Formula; Symmetry; System; Method; Remark; Surface energy [J/m²]; experimental value
BaLa2Cu2O7; I4/mmm; (001) surface; r²SCAN; may be polar; 0.97; -
rhombohedral La2(O2)3 (10-14); R-3c; -; r²SCAN; -; 0.93; -
hexagonal Ca12RhCu11As12 (10-10); P-62m; -; r²SCAN; -; 1.14; -
triclinic RbKPbSnBr2Cl4 (110); P-1; -; r²SCAN+rVV10; -; 0.24; -
tetragonal Pd4Pb (100); I4/m; -; r²SCAN; -; 1.32; -
hexagonal CaO (10-10); P63/mmc; -; r²SCAN; -; 1.23; CaO (Fm-3m): mean surface energy = 1.31 J/m² (296 K, total surface energy, heat of solution)
hexagonal Y6MoSb2 (11-20); P-62m; -; r²SCAN; -; 0.95; -
cubic LiZnTi4O8 (310); F-43m; -; r²SCAN; -; 1.13; -
tetragonal La2FeO4 (103); I4/mmm; -; r²SCAN; may be polar; 1.08; -
orthorhombic La4Te3S3 (012); Pmc21; -; r²SCAN+rVV10; may be polar; 0.70; -
tetragonal BaY2O2 (107); I4/mmm; -; r²SCAN+rVV10; -; 0.81; -
GaAl2BO6; Pnma; (021) surface; r²SCAN; -; 1.76; -
tetragonal Ac5Ni6Rh4B10C5 (116); I4/mmm; NSP calculation; r²SCAN; -; 1.29; -
Ca5SnTe6; P-3m1; (0001) surface; r²SCAN+rVV10; -; 0.42; -
orthorhombic ZnTa2O6 (131); Pbcn; -; r²SCAN; -; 1.09; -
orthorhombic MgCdAs4 (101); F222; -; r²SCAN; -; 0.62; -